Simulation summary

## ZrWSi (Pnma, orthorhombic)
r²SCAN results
lightness (L*): 77
a*: -2
CIELAB b*: 3
chroma in the CIE L*a*b* colour space: 4

## Mg4Pd2In (P6_3/mmc, hexagonal)
r²SCAN results
⟨q_Bader⟩(Mg): 1.52 e
⟨q_Bader⟩(Pd): -2.07 e
⟨q_Bader⟩(In): -1.93 e

## C13H12Cl2N2OZn (P-1)
r2SCAN+rVV10 results
b-axis hole effective mass: 2.8 m0
hole effective mass at 3° from the c axis: 18 m0

## Ag2ZnF8 (P2_1/c, monoclinic)
r2SCAN + spin-orbit coupling results
energy separation of the spin-split valence bands: 0.00 meV
spin-splitting parameter α of the valence band: 0.00 eV Å
CB spin splitting: 0.00 meV
conduction-band spin-splitting constant α: 0.00 eV Å